Calculated properties

LDA gives wurtzite Zn<sub>0.67</sub>Mg<sub>0.33</sub>O with silicon substituted on 4.17% of cation sites and a compensating cation-vacancy concentration of 4.17% of cation sites (single-domain, fully relaxed Zn<sub>28</sub>Mg<sub>16</sub>Si<sub>2</sub>O<sub>48</sub> supercell, one special quasi-random structure) (remark: not checked against measurements) a stiffness coefficient C11 of 190 GPa, a stiffness coefficient C12 of 111 GPa, a stiffness coefficient C13 of 95 GPa, a stiffness coefficient C33 of 167 GPa and a stiffness coefficient C44 of 40 GPa.
PBEsol predicts that ZrO<sub>2</sub> (polar orthorhombic Pca2₁) doped with Ca on 6.25% of the cation sublattice and charge-balanced by vacancies on 3.12% of O sites (biaxially strained (0%) (111) film, one Zr<sub>30</sub>Ca<sub>2</sub>O<sub>62</sub> special quasi-random supercell, monodomain state, direction 1 the long axis and direction 3 the polar axis, with P measured from fluorite) (remark: not checked against measurements; the polar phase is strongly distorted) has a stiffness coefficient C11 of 318 GPa, a stiffness coefficient C22 of 392 GPa, a stiffness coefficient C33 of 385 GPa, a stiffness coefficient C23 of 130 GPa, a stiffness coefficient C13 of 105 GPa and a stiffness coefficient C12 of 126 GPa.
LDA gives polar o-ZrO<sub>2</sub> co-doped with cation-site La (3.12%) and anion-site H (1.56%) (0 GPa, Zr<sub>31</sub>LaO<sub>63</sub>H quasirandom supercell, single configuration, single domain, 1-axis on the long axis, 3-axis on the polarization vector as defined from cubic fluorite) (remark: not checked against measurements) a stiffness coefficient C11 of 387 GPa, a stiffness coefficient C22 of 383 GPa, a stiffness coefficient C33 of 363 GPa, a stiffness coefficient C23 of 132 GPa, a stiffness coefficient C13 of 125 GPa and a stiffness coefficient C12 of 162 GPa.
PBEsol predicts that Ga and Gd co-doped wurtzite AlN (4.17% and 4.17% of cation sites, respectively) (single-domain, fully relaxed Al<sub>44</sub>Ga<sub>2</sub>Gd<sub>2</sub>N<sub>48</sub> supercell, one special quasi-random structure) (remark: not checked against measurements) has a stiffness coefficient C11 of 349 GPa, a stiffness coefficient C12 of 135 GPa, a stiffness coefficient C13 of 110 GPa, a stiffness coefficient C33 of 332 GPa and a stiffness coefficient C44 of 101 GPa.
r2SCAN+rVV10 gives polar orthorhombic (Pca21) ZrO2 with Eu on 12.5% of the cation sites and compensating vacancies on 3.12% of the O sites (stress-free, one quasi-random Zr28Eu4O62 cell, single domain, axis 1 the long one and 3 along the polarization as counted from fluorite) (remark: not checked against measurements; a more distorted form of the stress-free polar phase is lower) a stiffness coefficient C11 of 329 GPa, a stiffness coefficient C22 of 359 GPa, a stiffness coefficient C33 of 373 GPa, a stiffness coefficient C23 of 135 GPa, a stiffness coefficient C13 of 121 GPa and a stiffness coefficient C12 of 141 GPa.
r2SCAN+rVV10 gives wurtzite Zn<sub>0.67</sub>Mg<sub>0.33</sub>O with scandium substituted on 12.5% of cation sites and a compensating cation-vacancy concentration of 6.25% of cation sites (single-domain, fully relaxed Zn<sub>23</sub>Mg<sub>16</sub>Sc<sub>6</sub>O<sub>48</sub> supercell, one special quasi-random structure) (remark: not checked against measurements) a stiffness coefficient C11 of 168 GPa, a stiffness coefficient C12 of 110 GPa, a stiffness coefficient C13 of 89 GPa, a stiffness coefficient C33 of 65 GPa and a stiffness coefficient C44 of 48 GPa.
HSE06 predicts that polar o-Hf<sub>0.5</sub>Zr<sub>0.5</sub>O<sub>2</sub> co-doped on the cation sublattice with Sc (12.5%) and Mo (6.25%) (0 GPa, Hf<sub>13</sub>Zr<sub>13</sub>Sc<sub>4</sub>Mo<sub>2</sub>O<sub>64</sub> quasirandom supercell, single configuration, single domain, 1-axis on the long axis, 3-axis on the polarization vector as defined from cubic fluorite) (remark: not checked against measurements) has a stiffness coefficient C11 of 247 GPa, a stiffness coefficient C22 of 358 GPa, a stiffness coefficient C33 of 363 GPa, a stiffness coefficient C23 of 104 GPa, a stiffness coefficient C13 of 51 GPa and a stiffness coefficient C12 of 85 GPa.
PBEsol gives wurtzite ZnO with cerium substituted on 4.17% of cation sites and a compensating cation-vacancy concentration of 4.17% of cation sites (single-domain, fully relaxed Zn<sub>44</sub>Ce<sub>2</sub>O<sub>48</sub> supercell, one special quasi-random structure) (remark: not checked against measurements) a stiffness coefficient C11 of 184 GPa, a stiffness coefficient C12 of 109 GPa, a stiffness coefficient C13 of 99 GPa, a stiffness coefficient C33 of 206 GPa and a stiffness coefficient C44 of 35 GPa.
HSE06 predicts that polar orthorhombic (Pca21) HfO2 with Sc on 6.25% of the cation sites and V on 6.25% of the cation sites (stress-free, one quasi-random Hf28Sc2V2O64 cell, single domain, axis 1 the long one and 3 along the polarization as counted from fluorite) (remark: not checked against measurements) has a stiffness coefficient C11 of 247 GPa, a stiffness coefficient C22 of 377 GPa, a stiffness coefficient C33 of 382 GPa, a stiffness coefficient C23 of 122 GPa, a stiffness coefficient C13 of 66 GPa and a stiffness coefficient C12 of 97 GPa.
PBEsol gives aluminum- and yttrium-doped Pca2_1 HfO<sub>2</sub> with the two dopants on 3.12% and 3.12% of the cation sites respectively and 1.56% of the O sites vacant for charge compensation (0 GPa, Hf<sub>30</sub>AlYO<sub>63</sub> quasirandom supercell, single configuration, single domain, 1-axis on the long axis, 3-axis on the polarization vector as defined from cubic fluorite) (remark: not checked against measurements) a stiffness coefficient C11 of 345 GPa, a stiffness coefficient C22 of 381 GPa, a stiffness coefficient C33 of 380 GPa, a stiffness coefficient C23 of 127 GPa, a stiffness coefficient C13 of 105 GPa and a stiffness coefficient C12 of 136 GPa.
r2SCAN+rVV10 predicts that HfO<sub>2</sub> (polar orthorhombic Pca2₁) doped with Mg on 6.25% of the cation sublattice and charge-balanced by vacancies on 3.12% of O sites (biaxially strained (-2%) (001) film, one Hf<sub>30</sub>Mg<sub>2</sub>O<sub>62</sub> special quasi-random supercell, monodomain state, direction 1 the long axis and direction 3 the polar axis, with P measured from fluorite) (remark: not checked against measurements) has a stiffness coefficient C11 of 406 GPa, a stiffness coefficient C22 of 411 GPa, a stiffness coefficient C33 of 435 GPa, a stiffness coefficient C23 of 156 GPa, a stiffness coefficient C13 of 126 GPa and a stiffness coefficient C12 of 195 GPa.
PBEsol gives wz-ZnO with a cation-site Cd concentration of 8.33% ((0001) film, 0% epitaxial strain, one Zn<sub>44</sub>Cd<sub>4</sub>O<sub>48</sub> SQS supercell, single-domain state) (remark: not checked against measurements; the gap is narrow, which makes responses unsure) a stiffness coefficient C11 of 194 GPa, a stiffness coefficient C12 of 121 GPa, a stiffness coefficient C13 of 108 GPa, a stiffness coefficient C33 of 204 GPa and a stiffness coefficient C44 of 34 GPa.
r²SCAN gives polar o-Hf<sub>0.5</sub>Zr<sub>0.5</sub>O<sub>2</sub> co-doped on the cation sublattice with Y (3.12%) and P (3.12%) (0 GPa, Hf<sub>15</sub>Zr<sub>15</sub>YPO<sub>64</sub> quasirandom supercell, single configuration, single domain, 1-axis on the long axis, 3-axis on the polarization vector as defined from cubic fluorite) (remark: not checked against measurements) a stiffness coefficient C11 of 325 GPa, a stiffness coefficient C22 of 366 GPa, a stiffness coefficient C33 of 363 GPa, a stiffness coefficient C23 of 131 GPa, a stiffness coefficient C13 of 105 GPa and a stiffness coefficient C12 of 127 GPa.
r²SCAN gives polar orthorhombic (Pca21) Hf0.5Zr0.5O2 with Sr on 3.12% of the cation sites and Ta on 6.25% of the cation sites (stress-free, one quasi-random Zr15Hf14Ta2SrO64 cell, single domain, axis 1 the long one and 3 along the polarization as counted from fluorite) (remark: not checked against measurements) a stiffness coefficient C11 of 349 GPa, a stiffness coefficient C22 of 387 GPa, a stiffness coefficient C33 of 377 GPa, a stiffness coefficient C23 of 127 GPa, a stiffness coefficient C13 of 102 GPa and a stiffness coefficient C12 of 135 GPa.